Simulation summary

Within HSE06, Cs₂CaTa₂O₇ in R3̄m, rhombohedral is found to have a computed band gap of 5.37 eV.

Within r2SCAN, face-centered cubic tin is found to have a computed band gap of 0.00 eV. Experimentally, Sn (α (gray tin), Fd-3m) has a band gap of 0.0 eV (zero-gap).

Within HSE06, Bi2Ge2TeSe4 in P-3m1 is found to have a computed band gap of 1.05 eV.

AgBi₂ in I4/mcm, tetragonal was studied in r2SCAN+rVV10, where its computed band gap equals 0.00 eV. In the lab, AgBi2 (phase not stated) shows a band gap of 0 eV (a metal, no gap).

Ra₂TiO₄ in Cmcm, orthorhombic was studied in HSE06, where its computed band gap equals 3.84 eV.

BaSi₂Se₅ in Pnma, orthorhombic was studied in HSE06, where its computed band gap equals 2.11 eV.

BiOF (bismuth oxide fluoride) in Pnma, orthorhombic was studied in r2SCAN, where its computed band gap equals 3.94 eV. When BiOF (P4/nmm) is measured, the band gap is 3.6 eV (direct).

Sr₂CoScPO₃ in P4/nmm, tetragonal was studied in r2SCAN, where its computed band gap equals 0.00 eV.

Within HSE06, HBTeO₄ in P1, triclinic is found to have a computed band gap of 5.13 eV.

Ba2IrB in Cmce was studied in r2SCAN, where its computed band gap equals 0.00 eV.

Within HSE06, Cu₃P (cuprous phosphide) in Pm3̄m, cubic is found to have a computed band gap of 1.27 eV.

RaBaN₂H₂ in I4₁md, tetragonal was studied in HSE06, where its computed band gap equals 2.27 eV.

Within HSE06, BaHgAsH in R3m, rhombohedral is found to have a computed band gap of 1.94 eV.

Within G0W0 with spin-orbit coupling, Na₂MgSnS₄ in P2/m, monoclinic is found to have a computed band gap of 2.25 eV.

NaBeSb in P6₃/mmc, hexagonal was studied in r2SCAN+rVV10, where its computed band gap equals 1.19 eV.

K2AuTl in Cmcm was studied in r2SCAN, where its computed band gap equals 0.00 eV.